{"compound": "yttrium scandium indium nitride YSc6InN8", "space_group": "P4/mmm, tetragonal", "system": "neutral indium-on-scandium antisite defect (site 2 of 3), 32 atoms per supercell", "method": "GGA-PBEsol", "theoretical highest occupied to lowest unoccupied eigenvalue gap [eV]": 0.146}
{"compound": "InGa3P2Sb2", "space_group": "P-4m2", "method": "DFT-LDA", "theoretical highest occupied to lowest unoccupied eigenvalue gap [eV]": 0.000}
{"compound": "strontium ruthenium iridium oxide SrRuIrO6", "space_group": "P312, trigonal", "method": "AK13", "remark": "doubtful: the moment doesn't fit the electron count, so bands are partly filled on this k-mesh", "theoretical highest occupied to lowest unoccupied eigenvalue gap [eV]": 0.000}
{"compound": "intermetallic Ti3Al", "space_group": "P6_3/mmc, hexagonal", "system": "yttrium-on-titanium substitution, 1 out of 18", "method": "HSE", "theoretical highest occupied to lowest unoccupied eigenvalue gap [eV]": 0.000}
{"compound": "YCd2BiO6", "space_group": "R3", "method": "M05-2X", "theoretical highest occupied to lowest unoccupied eigenvalue gap [eV]": 5.886}
{"compound": "silver indium selenide AgInSe2", "space_group": "R-3m, rhombohedral", "system": "titanium-on-indium substitution, 1 out of 7", "method": "GGA-PBEsol", "theoretical highest occupied to lowest unoccupied eigenvalue gap [eV]": 0.000}
{"compound": "karrooite (MgTi2O5)", "space_group": "Cmcm", "system": "Cu substituting for Ti, 12.5% Cu", "method": "PBE0", "theoretical highest occupied to lowest unoccupied eigenvalue gap [eV]": 2.371, "total magnetic moment per cell [μB]": 1, "max. atomic spin moment ms [μB]": 0.744}
{"compound": "lithium silver chloride LiAgCl2", "space_group": "P-4m2, tetragonal", "system": "sulfur-on-chlorine substitution, 1 out of 16", "method": "r²SCAN0", "theoretical highest occupied to lowest unoccupied eigenvalue gap [eV]": 2.721, "total magnetic moment per cell [μB]": 1, "max. atomic spin moment ms [μB]": 0.506}
{"compound": "SnGe5Se3Te3", "space_group": "Cm", "system": "neutral Se-on-Ge antisite (site 5 of 5), 36-atom cell", "method": "HSE", "theoretical highest occupied to lowest unoccupied eigenvalue gap [eV]": 0.000}
{"compound": "magnesium zinc oxide Mg5ZnO6", "space_group": "R3, rhombohedral", "system": "silver-on-magnesium substitution (site 3 of 3), 1 out of 20", "method": "DSH", "theoretical highest occupied to lowest unoccupied eigenvalue gap [eV]": 3.887, "total magnetic moment per cell [μB]": 1, "max. atomic spin moment ms [μB]": 0.488}
{"compound": "Zn3MgS2Te2", "space_group": "Pm, monoclinic", "system": "arsenic-on-tellurium substitution (next to 2 Mg and 2 Zn), 12.5% As doping", "method": "HSE", "theoretical highest occupied to lowest unoccupied eigenvalue gap [eV]": 0.290}
{"compound": "Ga7P2As5", "space_group": "I-4m2, tetragonal", "system": "neutral vacancy on the phosphorus sublattice, 28 atoms per supercell", "method": "GGA-PBEsol", "theoretical highest occupied to lowest unoccupied eigenvalue gap [eV]": 0.000}
{"compound": "Hg2Cd5S6Se", "space_group": "Imm2, orthorhombic", "system": "manganese-on-cadmium substitution (site 3 of 5), 1 out of 10", "method": "GGA-PBEsol", "theoretical highest occupied to lowest unoccupied eigenvalue gap [eV]": 0.167}
{"compound": "Li2CuAsS4", "space_group": "I-42m", "system": "Cl substituting for S, 1 in 20", "method": "LDA+U", "theoretical highest occupied to lowest unoccupied eigenvalue gap [eV]": 0.041}
{"compound": "calcium indium oxide CaIn2O4", "space_group": "Cmcm, orthorhombic", "system": "nitrogen-on-oxygen substitution (next to 2 Ca and 3 In), 1 out of 16", "method": "GGA-PBEsol", "theoretical highest occupied to lowest unoccupied eigenvalue gap [eV]": 0.300}
{"compound": "CoB2SnO6", "space_group": "R-3, rhombohedral", "system": "nitrogen-on-oxygen substitution, 1 out of 18", "method": "r²SCAN0", "theoretical highest occupied to lowest unoccupied eigenvalue gap [eV]": 3.978, "total magnetic moment per cell [μB]": 10, "max. atomic spin moment ms [μB]": 2.795}
{"compound": "Pt5S4Se6", "space_group": "P3m1", "method": "HSE06+D3(BJ)", "remark": "doubtful: it relaxed to a cell whose proportions differ from the given one's by over 8%", "theoretical highest occupied to lowest unoccupied eigenvalue gap [eV]": 0.000}
{"compound": "Sn2As2Se5", "space_group": "P-3m1", "method": "rVV10", "theoretical highest occupied to lowest unoccupied eigenvalue gap [eV]": 0.141}
{"compound": "niobium vanadium oxide NbVO5", "space_group": "Pnma, orthorhombic", "system": "scandium-on-niobium substitution, 1 out of 4", "method": "HSE", "theoretical highest occupied to lowest unoccupied eigenvalue gap [eV]": 1.323, "total magnetic moment per cell [μB]": 2, "max. atomic spin moment ms [μB]": 0.726}
{"compound": "ilmenite-type ZnSnO3", "space_group": "R-3", "system": "Co substituting for Sn, 1 in 8", "method": "GGA-PBEsol", "theoretical highest occupied to lowest unoccupied eigenvalue gap [eV]": 0.090}
{"compound": "yttrium palladium arsenide YPdAs", "space_group": "P31m, trigonal", "system": "neutral vacancy on the yttrium sublattice, 27 atoms per supercell", "method": "r²SCAN+D3(BJ)-ATM", "theoretical highest occupied to lowest unoccupied eigenvalue gap [eV]": 0.000}
{"compound": "TlSe-type In0.5Ga0.5Te", "system": "copper-on-gallium substitution, 1 out of 8", "method": "r²SCAN", "theoretical highest occupied to lowest unoccupied eigenvalue gap [eV]": 0.000}
{"compound": "La6P3As2Bi", "space_group": "C2/m, monoclinic", "system": "neutral bismuth self-interstitial, 36 atoms per supercell", "method": "GGA-PBEsol", "theoretical highest occupied to lowest unoccupied eigenvalue gap [eV]": 0.000}
{"compound": "cesium lithium titanium oxide Cs2Li2TiO4", "space_group": "P-1, triclinic", "system": "nitrogen-on-oxygen substitution (site 2 of 4), 1 out of 16", "method": "HSE", "theoretical highest occupied to lowest unoccupied eigenvalue gap [eV]": 2.307, "total magnetic moment per cell [μB]": 1, "max. atomic spin moment ms [μB]": 0.671}